First-principles data

| Crystal | System | Functional | Remark | Result |
|---|---|---|---|---|
| amorphous multicomponent oxide with In, Ga and Zn cations in a mole ratio of 2:1:1 | O atom (bonded to 1 Ga and 2 Zn; 2.87 Å from the defect) at an O vacancy holding one H (charge -1; as H on metal; the missing O was bonded to 3 In and 1 Zn; nearest metals Zn at 1.9 Å, In at 2.2 Å, In at 2.2 Å, In at 2.8 Å and Zn at 3.5 Å) | HSE06 on r2SCAN geometries | such values missed their lab check; a learned potential made the glass; it may ionize in a larger cell; metals trap two of the electrons, and in HSE06 such forms are almost never as stable as charge +1 | quadrupole coupling C_Q of ¹⁷O -5.18 MHz |
| Ru(cyclo-CH2CHCHCHCHCH)* → Ru* + cyclo-CH2CHCHCHCHCH* on Ru(10-11) | - | rev-vdW-DF2 | this method puts whole depositions too far uphill | reaction energy (each species adsorbed separately) -0.18 eV |